Calculated properties

* a-In–Ga–Zn–O with cation ratio In:Ga:Zn = 5:1:6, O atom (neighbours In at 2.11 Å (which has 5 O), In at 2.17 Å (5 O), In at 2.20 Å (5 O)), non-defective cell, melt-quench realization 6, spectrum broadened by 1 eV, photon energies calibrated using the experimental ZnO peak: LAK with a full core hole on r²SCAN geometries (remark: such values missed their lab check; a learned potential made the glass) E_onset (O K-edge, σ = 0.25 Mb) 531.14 eV, center of mass of the O K-edge XAS spectrum between 528 and 548 eV 538.18 eV, O K-edge XAS peak position (1st of 3 peaks) 532.7 eV, energy of the 2nd of 3 peaks in the O K-edge XANES 537.0 eV, photon energy at the 3rd of 3 O K-edge absorption maxima 544.2 eV
* a-InGaZnO4 obtained at a quenching rate of 3 K ps⁻¹, O atom (neighbours Zn at 1.98 Å (which has 4 O), In at 2.08 Å (5 O), In at 2.13 Å (5 O), In at 2.54 Å (4 O); 3.09 Å from the defect) at an O vacancy (charge 0; the missing O was bonded to 3 In; nearest metals In at 1.9 Å, In at 2.0 Å, In at 2.1 Å, Zn at 2.9 Å and Ga at 3.4 Å), spectral broadening 1 eV, measured ZnO peak used as the energy calibration standard: r²SCAN with a full core hole (remark: such values missed their lab check; a learned potential made the glass) E_onset (O K-edge, σ = 0.25 Mb) 531.13 eV, center of mass of the O K-edge XAS spectrum between 528 and 548 eV 538.17 eV, O K-edge XAS peak position (1st of 4 peaks) 532.4 eV, energy of the 2nd of 4 peaks in the O K-edge XANES 535.1 eV, photon energy at the 3rd of 4 O K-edge absorption maxima 537.6 eV, O K-edge XAS peak position (4th of 4 peaks) 541.4 eV
* amorphous In-Ga-Zn oxide (In:Ga:Zn = 3:2:1), O atom (neighbours Zn at 1.98 Å (which has 4 O), In at 2.11 Å (6 O), In at 2.12 Å (5 O), Zn at 2.21 Å (5 O)), defect-free, quenched sample 6, 1 eV broadening, energy scale calibrated to ZnO's measured peak: LAK with a full core hole on r²SCAN geometries (remark: such values missed their lab check; a learned potential made the glass) E_onset (O K-edge, σ = 0.25 Mb) 531.22 eV, center of mass of the O K-edge XAS spectrum between 528 and 548 eV 538.51 eV, O K-edge XAS peak position (1st of 4 peaks) 532.6 eV, energy of the 2nd of 4 peaks in the O K-edge XANES 537.6 eV, photon energy at the 3rd of 4 O K-edge absorption maxima 541.8 eV, O K-edge XAS peak position (4th of 4 peaks) 543.7 eV
* amorphous indium-zinc oxide (1:2 In:Zn), O atom (neighbours In at 2.05 Å (which has 4 O), In at 2.15 Å (5 O), In at 2.27 Å (5 O); 2.35 Å from the defect) at an O vacancy (charge +2; the missing O was bonded to 2 In and 2 Zn; nearest metals Zn at 2.2 Å, In at 2.5 Å, Zn at 2.6 Å, In at 2.6 Å and Zn at 3.3 Å), spectral broadening 1 eV, measured ZnO peak used as the energy calibration standard: r²SCAN with half a core hole (remark: such values missed their lab check; a learned potential made the glass) E_onset (O K-edge, σ = 0.25 Mb) 530.63 eV, center of mass of the O K-edge XAS spectrum between 528 and 548 eV 537.70 eV, O K-edge XAS peak position (1st of 3 peaks) 532.7 eV, energy of the 2nd of 3 peaks in the O K-edge XANES 535.0 eV, photon energy at the 3rd of 3 O K-edge absorption maxima 539.2 eV
* amorphous gallium-zinc oxide (2:1 Ga:Zn), mean spectrum of 64 random O atoms, defects: none, broadening: 1 eV, energy calibration: ZnO peak (expt.): r²SCAN with a full core hole (remark: such values missed their lab check; a learned potential made the glass) E_onset (O K-edge, σ = 0.25 Mb) 532.66 eV, center of mass of the O K-edge XAS spectrum between 528 and 548 eV 538.77 eV, energy of the absorption maximum in the single-peaked O K-edge spectrum 534.8 eV
* amorphous In-Zn oxide (In:Zn = 2:1), O atom (neighbours Zn at 1.96 Å (which has 4 O), In at 2.16 Å (5 O), In at 2.31 Å (5 O), In at 2.38 Å (6 O); 2.37 Å from the defect) at an O vacancy (charge +2; the missing O was bonded to 4 In; nearest metals In at 2.0 Å, In at 2.1 Å, In at 2.3 Å, In at 2.6 Å and In at 3.4 Å), 1 eV broadening, energy scale calibrated to ZnO's measured peak: LAK with a full core hole on r²SCAN geometries (remark: such values missed their lab check; a learned potential made the glass) E_onset (O K-edge, σ = 0.25 Mb) 531.00 eV, center of mass of the O K-edge XAS spectrum between 528 and 548 eV 537.99 eV, O K-edge XAS peak position (1st of 3 peaks) 533.7 eV, energy of the 2nd of 3 peaks in the O K-edge XANES 537.7 eV, photon energy at the 3rd of 3 O K-edge absorption maxima 544.0 eV
* a-In–Ga–Zn–O with cation ratio In:Ga:Zn = 2:1:3, O atom (neighbours Zn at 2.04 Å (which has 5 O), In at 2.07 Å (4 O), In at 2.12 Å (5 O), Zn at 2.14 Å (5 O); 2.73 Å from the defect) at an O vacancy (charge 0; the missing O was bonded to 2 In and 1 Zn; nearest metals In at 1.7 Å, In at 2.2 Å, Zn at 2.4 Å, In at 3.0 Å and In at 3.1 Å), spectral broadening 1 eV, measured ZnO peak used as the energy calibration standard: r²SCAN with half a core hole (remark: such values missed their lab check; a learned potential made the glass) E_onset (O K-edge, σ = 0.25 Mb) 530.78 eV, center of mass of the O K-edge XAS spectrum between 528 and 548 eV 538.50 eV, O K-edge XAS peak position (1st of 3 peaks) 533.3 eV, energy of the 2nd of 3 peaks in the O K-edge XANES 535.1 eV, photon energy at the 3rd of 3 O K-edge absorption maxima 537.6 eV
* amorphous In-Ga-Zn oxide (In:Ga:Zn = 1:4:1), O atom (neighbours Ga at 1.89 Å (which has 4 O), Ga at 1.93 Å (4 O), Ga at 1.93 Å (4 O)), defect-free, quenched sample 1, 1 eV broadening, energy scale calibrated to ZnO's measured peak: LAK with a full core hole on r²SCAN geometries (remark: such values missed their lab check; a learned potential made the glass) E_onset (O K-edge, σ = 0.25 Mb) 532.96 eV, center of mass of the O K-edge XAS spectrum between 528 and 548 eV 538.26 eV, energy of the absorption maximum in the single-peaked O K-edge spectrum 534.9 eV
* amorphous gallium-zinc oxide (1:2 Ga:Zn), O atom (of a hydroxyl; neighbours Ga at 1.90 Å (which has 4 O), Zn at 2.04 Å (4 O), Zn at 2.26 Å (5 O); H at 1.011 Å; 1.01 Å from the defect) at interstitial H (charge +1; as a hydroxyl; nearest metals Zn at 2.3 Å, Zn at 2.5 Å, Ga at 2.6 Å, Zn at 2.8 Å and Zn at 2.9 Å), spectral broadening 1 eV, measured ZnO peak used as the energy calibration standard: r²SCAN with half a core hole (remark: such values missed their lab check; a learned potential made the glass) E_onset (O K-edge, σ = 0.25 Mb) 533.53 eV, center of mass of the O K-edge XAS spectrum between 528 and 548 eV 540.39 eV, O K-edge XAS peak position (1st of 3 peaks) 537.2 eV, energy of the 2nd of 3 peaks in the O K-edge XANES 542.2 eV, photon energy at the 3rd of 3 O K-edge absorption maxima 546.6 eV
* amorphous Ga-Zn oxide (Ga:Zn = 5:1), O atom (neighbours Ga at 1.79 Å (which has 4 O), Zn at 1.94 Å (5 O), Ga at 1.97 Å (6 O)), defect-free, quenched sample 3, 1 eV broadening, energy scale calibrated to ZnO's measured peak: r²SCAN with a full core hole (remark: such values missed their lab check; a learned potential made the glass) E_onset (O K-edge, σ = 0.25 Mb) 532.00 eV, center of mass of the O K-edge XAS spectrum between 528 and 548 eV 538.92 eV, O K-edge XAS peak position (1st of 4 peaks) 535.2 eV, energy of the 2nd of 4 peaks in the O K-edge XANES 537.6 eV, photon energy at the 3rd of 4 O K-edge absorption maxima 540.2 eV, O K-edge XAS peak position (4th of 4 peaks) 547.0 eV
* amorphous indium-gallium oxide (1:5 In:Ga), O atom (neighbours Ga at 1.83 Å (which has 4 O), Ga at 1.89 Å (5 O), In at 2.14 Å (5 O)), non-defective cell, melt-quench realization 4, spectrum broadened by 1 eV, photon energies calibrated using the experimental ZnO peak: r²SCAN with a full core hole (remark: such values missed their lab check; a learned potential made the glass) E_onset (O K-edge, σ = 0.25 Mb) 532.31 eV, center of mass of the O K-edge XAS spectrum between 528 and 548 eV 538.95 eV, O K-edge XAS peak position (1st of 4 peaks) 534.0 eV, energy of the 2nd of 4 peaks in the O K-edge XANES 536.1 eV, photon energy at the 3rd of 4 O K-edge absorption maxima 540.3 eV, O K-edge XAS peak position (4th of 4 peaks) 542.8 eV
* amorphous indium-gallium oxide (3:1 In:Ga), O atom (neighbours Ga at 1.81 Å (which has 4 O), In at 2.09 Å (5 O), In at 2.13 Å (6 O)), non-defective cell, melt-quench realization 5, spectrum broadened by 1 eV, photon energies calibrated using the experimental ZnO peak: LAK with a full core hole on r²SCAN geometries (remark: such values missed their lab check; a learned potential made the glass) E_onset (O K-edge, σ = 0.25 Mb) 532.20 eV, center of mass of the O K-edge XAS spectrum between 528 and 548 eV 538.36 eV, O K-edge XAS peak position (1st of 3 peaks) 533.8 eV, energy of the 2nd of 3 peaks in the O K-edge XANES 537.8 eV, photon energy at the 3rd of 3 O K-edge absorption maxima 540.6 eV
* amorphous In-Ga-Zn oxide (In:Ga:Zn = 3:1:1), O atom (neighbours Ga at 1.82 Å (which has 4 O), Ga at 1.89 Å (5 O), In at 2.25 Å (6 O)), defect-free, quenched sample 7, 1 eV broadening, energy scale calibrated to ZnO's measured peak: r²SCAN with half a core hole (remark: such values missed their lab check; a learned potential made the glass) E_onset (O K-edge, σ = 0.25 Mb) 532.14 eV, center of mass of the O K-edge XAS spectrum between 528 and 548 eV 538.96 eV, O K-edge XAS peak position (1st of 3 peaks) 534.4 eV, energy of the 2nd of 3 peaks in the O K-edge XANES 537.9 eV, photon energy at the 3rd of 3 O K-edge absorption maxima 540.2 eV
* amorphous gallium-zinc oxide (1:5 Ga:Zn), O atom (of a hydroxyl; neighbours Zn at 1.99 Å (which has 4 O), Zn at 2.00 Å (5 O), Zn at 2.07 Å (5 O); H at 1.008 Å; 1.01 Å from the defect) at interstitial H (charge +1; as a hydroxyl; nearest metals Zn at 2.4 Å, Zn at 2.5 Å, Zn at 2.5 Å, Zn at 2.6 Å and Zn at 2.8 Å), spectral broadening 1 eV, measured ZnO peak used as the energy calibration standard: r²SCAN with a full core hole (remark: such values missed their lab check; a learned potential made the glass; includes a lasting rearrangement of the glass) E_onset (O K-edge, σ = 0.25 Mb) 533.73 eV, center of mass of the O K-edge XAS spectrum between 528 and 548 eV 540.04 eV, O K-edge XAS peak position (1st of 2 peaks) 535.8 eV, energy of the 2nd of 2 peaks in the O K-edge XANES 539.1 eV
* amorphous In-Zn oxide (In:Zn = 1:5), O atom (of a hydroxyl; neighbours Zn at 2.01 Å (which has 4 O), Zn at 2.10 Å (4 O), In at 2.15 Å (5 O); H at 0.997 Å; 1.0 Å from the defect) at interstitial H (charge +1; as a hydroxyl; nearest metals Zn at 2.4 Å, Zn at 2.4 Å, Zn at 2.5 Å, Zn at 2.6 Å and Zn at 2.7 Å), 1 eV broadening, energy scale calibrated to ZnO's measured peak: r²SCAN with a full core hole (remark: such values missed their lab check; a learned potential made the glass; includes a lasting rearrangement of the glass) E_onset (O K-edge, σ = 0.25 Mb) 533.45 eV, center of mass of the O K-edge XAS spectrum between 528 and 548 eV 539.68 eV, O K-edge XAS peak position (1st of 4 peaks) 536.5 eV, energy of the 2nd of 4 peaks in the O K-edge XANES 538.4 eV, photon energy at the 3rd of 4 O K-edge absorption maxima 540.2 eV, O K-edge XAS peak position (4th of 4 peaks) 544.9 eV
* a-In–Ga–Zn–O with cation ratio In:Ga:Zn = 2:1:2, O atom (neighbours Zn at 1.95 Å (which has 4 O), Zn at 2.00 Å (4 O), Zn at 2.03 Å (5 O), In at 2.10 Å (5 O)), non-defective cell, melt-quench realization 5, spectrum broadened by 1 eV, photon energies calibrated using the experimental ZnO peak: r²SCAN with a full core hole (remark: such values missed their lab check; a learned potential made the glass) E_onset (O K-edge, σ = 0.25 Mb) 532.06 eV, center of mass of the O K-edge XAS spectrum between 528 and 548 eV 538.66 eV, O K-edge XAS peak position (1st of 2 peaks) 534.5 eV, energy of the 2nd of 2 peaks in the O K-edge XANES 539.6 eV
* amorphous indium-gallium oxide (2:1 In:Ga), O atom (neighbours In at 2.08 Å (which has 6 O), In at 2.11 Å (6 O), In at 2.14 Å (5 O), In at 2.32 Å (6 O)), non-defective cell, melt-quench realization 2, spectrum broadened by 1 eV, photon energies calibrated using the experimental ZnO peak: r²SCAN with a full core hole (remark: such values missed their lab check; a learned potential made the glass) E_onset (O K-edge, σ = 0.25 Mb) 531.92 eV, center of mass of the O K-edge XAS spectrum between 528 and 548 eV 538.52 eV, O K-edge XAS peak position (1st of 3 peaks) 533.3 eV, energy of the 2nd of 3 peaks in the O K-edge XANES 535.9 eV, photon energy at the 3rd of 3 O K-edge absorption maxima 540.1 eV
* a-In–Ga–Zn–O with cation ratio In:Ga:Zn = 1:2:1, O atom (of a hydroxyl; neighbours Ga at 1.99 Å (which has 5 O), Zn at 2.25 Å (4 O), In at 2.28 Å (6 O); H at 1.003 Å; 1.0 Å from the defect) at interstitial H (charge +1; as a hydroxyl; nearest metals Zn at 2.3 Å, In at 2.4 Å, Ga at 2.6 Å, In at 2.6 Å and Ga at 2.8 Å), spectral broadening 1 eV, measured ZnO peak used as the energy calibration standard: LAK with a full core hole on r²SCAN geometries (remark: such values missed their lab check; a learned potential made the glass) E_onset (O K-edge, σ = 0.25 Mb) 533.39 eV, center of mass of the O K-edge XAS spectrum between 528 and 548 eV 539.49 eV, O K-edge XAS peak position (1st of 3 peaks) 537.5 eV, energy of the 2nd of 3 peaks in the O K-edge XANES 539.3 eV, photon energy at the 3rd of 3 O K-edge absorption maxima 547.0 eV
* amorphous Ga2O3, O atom (neighbours Ga at 1.84 Å (which has 4 O), Ga at 1.94 Å (6 O), Ga at 2.02 Å (6 O), Ga at 2.22 Å (5 O)), non-defective cell, melt-quench realization 8, spectrum broadened by 1 eV, photon energies calibrated using the experimental ZnO peak: r²SCAN with a full core hole (remark: such values missed their lab check; a learned potential made the glass) E_onset (O K-edge, σ = 0.25 Mb) 533.11 eV, center of mass of the O K-edge XAS spectrum between 528 and 548 eV 539.20 eV, O K-edge XAS peak position (1st of 3 peaks) 535.5 eV, energy of the 2nd of 3 peaks in the O K-edge XANES 537.5 eV, photon energy at the 3rd of 3 O K-edge absorption maxima 539.9 eV
* amorphous Ga-Zn oxide (Ga:Zn = 1:1), O atom (of a hydroxyl; neighbours Zn at 1.91 Å (which has 4 O), Zn at 1.99 Å (4 O), Ga at 2.35 Å (5 O); H at 0.993 Å; 0.99 Å from the defect) at interstitial H (charge +1; as a hydroxyl; nearest metals Zn at 2.2 Å, Zn at 2.5 Å, Ga at 2.7 Å, Zn at 2.7 Å and Ga at 2.8 Å), 1 eV broadening, energy scale calibrated to ZnO's measured peak: r²SCAN with a full core hole (remark: such values missed their lab check; a learned potential made the glass; includes a lasting rearrangement of the glass) E_onset (O K-edge, σ = 0.25 Mb) 533.51 eV, center of mass of the O K-edge XAS spectrum between 528 and 548 eV 539.62 eV, energy of the absorption maximum in the single-peaked O K-edge spectrum 540.3 eV
* a-In–Ga–Zn–O with cation ratio In:Ga:Zn = 4:2:3, O atom (neighbours Ga at 1.87 Å (which has 5 O), Zn at 1.97 Å (4 O), In at 2.11 Å (6 O); 3.07 Å from the defect) at an O vacancy (charge 0; the missing O was bonded to 1 In, 1 Ga and 1 Zn; nearest metals In at 1.4 Å, Zn at 1.9 Å, Zn at 2.7 Å, Ga at 3.1 Å and In at 3.4 Å), spectral broadening 1 eV, measured ZnO peak used as the energy calibration standard: LAK with a full core hole on r²SCAN geometries (remark: such values missed their lab check; a learned potential made the glass) E_onset (O K-edge, σ = 0.25 Mb) 531.60 eV, center of mass of the O K-edge XAS spectrum between 528 and 548 eV 538.97 eV, O K-edge XAS peak position (1st of 3 peaks) 533.5 eV, energy of the 2nd of 3 peaks in the O K-edge XANES 541.1 eV, photon energy at the 3rd of 3 O K-edge absorption maxima 543.0 eV
* a-In–Ga–Zn–O with cation ratio In:Ga:Zn = 2:2:1, O atom (neighbours In at 2.02 Å (which has 5 O), In at 2.11 Å (6 O), In at 2.15 Å (6 O)), non-defective cell, melt-quench realization 8, spectrum broadened by 1 eV, photon energies calibrated using the experimental ZnO peak: r²SCAN with a full core hole (remark: such values missed their lab check; a learned potential made the glass) E_onset (O K-edge, σ = 0.25 Mb) 530.94 eV, center of mass of the O K-edge XAS spectrum between 528 and 548 eV 538.06 eV, O K-edge XAS peak position (1st of 3 peaks) 533.1 eV, energy of the 2nd of 3 peaks in the O K-edge XANES 537.8 eV, photon energy at the 3rd of 3 O K-edge absorption maxima 544.3 eV
* a-In–Ga–Zn–O with cation ratio In:Ga:Zn = 2:3:1, O atom (neighbours Ga at 1.91 Å (which has 4 O), Zn at 2.08 Å (4 O), In at 2.25 Å (5 O), In at 2.31 Å (5 O); 2.26 Å from the defect) at an O vacancy (charge +2; the missing O was bonded to 1 In and 2 Ga; nearest metals In at 2.2 Å, Ga at 2.2 Å, Ga at 2.3 Å, In at 3.4 Å and Zn at 3.4 Å), spectral broadening 1 eV, measured ZnO peak used as the energy calibration standard: r²SCAN with half a core hole (remark: such values missed their lab check; a learned potential made the glass) E_onset (O K-edge, σ = 0.25 Mb) 531.68 eV, center of mass of the O K-edge XAS spectrum between 528 and 548 eV 538.42 eV, O K-edge XAS peak position (1st of 3 peaks) 534.9 eV, energy of the 2nd of 3 peaks in the O K-edge XANES 538.4 eV, photon energy at the 3rd of 3 O K-edge absorption maxima 547.4 eV
* amorphous indium-gallium oxide (1:1 In:Ga), O atom (neighbours Ga at 1.88 Å (which has 4 O), Ga at 1.98 Å (5 O), In at 2.20 Å (5 O), In at 2.61 Å (5 O); 2.25 Å from the defect) at an O vacancy (charge 0; the missing O was bonded to 3 In and 1 Ga; nearest metals In at 1.7 Å, In at 2.0 Å, In at 2.4 Å, Ga at 2.4 Å and Ga at 3.4 Å), spectral broadening 1 eV, measured ZnO peak used as the energy calibration standard: r²SCAN with a full core hole (remark: such values missed their lab check; a learned potential made the glass) E_onset (O K-edge, σ = 0.25 Mb) 531.53 eV, center of mass of the O K-edge XAS spectrum between 528 and 548 eV 538.32 eV, O K-edge XAS peak position (1st of 3 peaks) 535.1 eV, energy of the 2nd of 3 peaks in the O K-edge XANES 538.3 eV, photon energy at the 3rd of 3 O K-edge absorption maxima 544.0 eV
* a-In–Ga–Zn–O with cation ratio In:Ga:Zn = 1:3:6, O atom (neighbours Ga at 1.81 Å (which has 4 O), Zn at 1.96 Å (5 O), In at 2.11 Å (6 O)), non-defective cell, melt-quench realization 6, spectrum broadened by 1 eV, photon energies calibrated using the experimental ZnO peak: r²SCAN with a full core hole (remark: such values missed their lab check; a learned potential made the glass) E_onset (O K-edge, σ = 0.25 Mb) 532.20 eV, center of mass of the O K-edge XAS spectrum between 528 and 548 eV 538.40 eV, O K-edge XAS peak position (1st of 2 peaks) 535.2 eV, energy of the 2nd of 2 peaks in the O K-edge XANES 539.6 eV